Simulation summary

1. amorphous In-Ga-Zn oxide (In:Ga:Zn = 1:4:1), O atom (bonded to 3 Ga; 3.26 Å from the defect) at an O vacancy (charge 0; the missing O was bonded to 1 In, 1 Ga and 1 Zn; nearest metals Ga at 1.5 Å, In at 1.8 Å, Zn at 2.5 Å, Ga at 3.3 Å and Ga at 3.5 Å): HSE06 on r2SCAN geometries (remark: such values missed their lab check; a learned potential made the glass) C_Q(¹⁷O) 4.41 MHz
2. shorted capacitor of polar (Pca21) Hf0.5Zr0.5O2 (001) on Ti-ended TiN(111) and under Pd(111), 8 cation planes thick, ordered alloy, rock-salt TiN and fcc Pd strained to fit the film, abrupt single-domain model, polarization counted from cubic fluorite, at the top electrode: PBEsol with a finer k-mesh on r2SCAN+rVV10 geometries (remark: the same calculation in r2SCAN+rVV10 missed its lab check; the top electrode is strained by up to 5.4%; includes any change in the interface's bonding) change in the interfacial barrier E_C − E_F on ferroelectric switching (P away from minus toward the electrode) -1.20 eV